DFT results

| compound | symmetry | theory | result | measured |
|---|---|---|---|---|
| GaSc2MnO6 | R3m | DFT (r2SCAN) | density 4.68 g/cm³; cohesive energy 6.05 eV/atom | - |
| NiV3B3 | Cmcm | DFT (r2SCAN) | density 6.30 g/cm³; energy above competing phases 53 meV/atom; cohesive energy 6.06 eV/atom; states at Fermi level 0.57 per eV per atom | - |
| Ti2K6S9 | P1 | r²SCAN+rVV10 | density 2.25 g/cm³; cohesive energy 3.90 eV/atom | - |
| FeNiLiF6 | P42nm | r²SCAN+U | density 4.00 g/cm³; energy above competing phases -13 meV/atom | - |
| AlAuS2 | R-3m | DFT (r2SCAN) | density 6.17 g/cm³; energy above competing phases -38 meV/atom; cohesive energy 4.09 eV/atom | - |
| FrAgAt2 | I4/mcm | r²SCAN+rVV10 | density 7.30 g/cm³; energy above competing phases 21 meV/atom | - |
| YSI | Pmmn | r²SCAN+rVV10 | density 4.03 g/cm³; energy above competing phases -9 meV/atom; cohesive energy 5.04 eV/atom | YSI (hexagonal): density = 4.03 g/cm³ (X-ray density) |
| Ag3AsI6 | R3 | DFT (r2SCAN) | density 4.97 g/cm³; energy above competing phases 29 meV/atom; cohesive energy 2.14 eV/atom | - |